Calculated properties

According to WC, Zr6N6TeS2 (P-31m) (remark: doubtful: it includes the strain energy of another functional's geometry) has an excess enthalpy over a mechanical mixture of P-3m1 Zr₂N₂Te and P-3m1 Zr₂N₂S of 45.90 meV atom⁻¹. At the r2SCAN+SOC level, Zr6N6Te2S (P-31m) (remark: doubtful: the cell and its end members may not have kept one structure) shows an excess enthalpy over a mechanical mixture of P-3m1 Zr₂N₂Te and P-3m1 Zr₂N₂S of 39.29 meV atom⁻¹.